Calculated properties

| Formula | Case | Theory | Remark | Shortest Pt–O separation, defect charge +6 [Å] | Shortest Pt–O separation, defect charge +4 [Å] | Shortest Pt–O separation, defect charge +3 [Å] | Shortest Pt–O separation, defect charge +2 [Å] | Shortest Pt–O separation, defect charge +1 [Å] |
|---|---|---|---|---|---|---|---|---|
| rhombohedral BTO | Ptᵢ defect | hybrid DFT (HSE06) | this charge state isn't settled | 1.87 | 1.91 | 1.91 | 2.01 | 2.01 |